DFT results

r2SCAN on rescaled PBEsol geometries predicts that a free-standing 0.68 nm thick (111) film of Pt in Fm-3m (3 atomic layers, with 7.5 H atoms/nm² adsorbed in an ordered layer on the top face, 300 K, current along [10-1]) (remark: not checked against measurements) has a width-normalized ballistic conductance of 12.4 G₀/nm, a ballistic conductance per unit area of 1.41 ×10¹⁵ S/m², a ballistic conductance per unit area normalised by its bulk value of 0.694, a conductivity relative to bulk at the same constant relaxation time of 0.549 and a G_bal/G_bal,clean along the same crystal direction of 0.782.
r2SCAN predicts that a freestanding 1.06 nm (100) film of titanium mononitride in Fm-3m (5 atomic planes, ordered array of 5.6 H adatoms per nm² on the upper surface, at 300 K, current flow in the [001] direction) (remark: not checked against measurements; the adsorbed layer is unstable against desorbing as molecules) has a ballistic conductance per width G/W at -0.2 eV relative to the Fermi level of 12.4 G₀/nm, a ballistic conductance per width G/W at -0.1 eV relative to the Fermi level of 13.1 G₀/nm, a ballistic conductance per width G/W at +0.1 eV relative to the Fermi level of 14.6 G₀/nm and a ballistic conductance per width G/W at +0.2 eV relative to the Fermi level of 15.4 G₀/nm.
r2SCAN gives a freestanding 1.69 nm (110) film of intermetallic Al2Sc in Fd-3m (13 atomic layers thick, Al-terminated top and bottom, current in the [001] direction at 300 K) (remark: not checked against measurements) a ballistic conductance per width G/W at -0.2 eV relative to the Fermi level of 10.6 G₀/nm, a ballistic conductance per width G/W at -0.1 eV relative to the Fermi level of 8.82 G₀/nm, a ballistic conductance per width G/W at +0.1 eV relative to the Fermi level of 8.03 G₀/nm and a ballistic conductance per width G/W at +0.2 eV relative to the Fermi level of 8.32 G₀/nm.
PBEsol on rescaled r2SCAN geometries predicts that a free-standing 1.69 nm thick (111) film of HfN in Fm-3m (13 atomic layers, both faces Hf-terminated, 300 K, current along [1-21]) (remark: not checked against measurements; functionals differ widely on its moments) has a width-normalized ballistic conductance of 18.3 G₀/nm, a ballistic conductance per unit area of 0.841 ×10¹⁵ S/m², a ballistic conductance per unit area normalised by its bulk value of 0.716 and a conductivity relative to bulk at the same constant relaxation time of 0.330.
PBEsol on rescaled r2SCAN geometries gives a free-standing 2.99 nm thick (0001) film of Ru in P63/mmc (14 atomic layers, with 7.9 F atoms/nm² adsorbed in an ordered layer on the top face, 300 K, current along [11-20]) (remark: not checked against measurements) a ballistic conductance per width G/W at -0.2 eV relative to the Fermi level of 49.5 G₀/nm, a ballistic conductance per width G/W at -0.1 eV relative to the Fermi level of 49.9 G₀/nm, a ballistic conductance per width G/W at +0.1 eV relative to the Fermi level of 52.2 G₀/nm and a ballistic conductance per width G/W at +0.2 eV relative to the Fermi level of 52.2 G₀/nm.
PBEsol on rescaled r2SCAN geometries predicts that a freestanding 1.96 nm (0001) film of ditantalum nitride in P-3m1 (12-atomic-layer slab, both surfaces Ta-terminated, unrelaxed spacing of 1.26 Å to the subsurface N layer, T = 300 K, transport along [11-20]) (remark: not checked against measurements) has a ballistic conductance per width G/W at -0.2 eV relative to the Fermi level of 16.5 G₀/nm, a ballistic conductance per width G/W at -0.1 eV relative to the Fermi level of 16.5 G₀/nm, a ballistic conductance per width G/W at +0.1 eV relative to the Fermi level of 15.3 G₀/nm and a ballistic conductance per width G/W at +0.2 eV relative to the Fermi level of 15.4 G₀/nm.